Computed values

Q: What does r²SCAN give for dhcp Al [P63/mmc] (+3% biaxial strain in the (0001) plane, other dimensions held) (remark: without LO-TO splitting)?
A: The highest zone-center phonon frequency is 322 cm-1.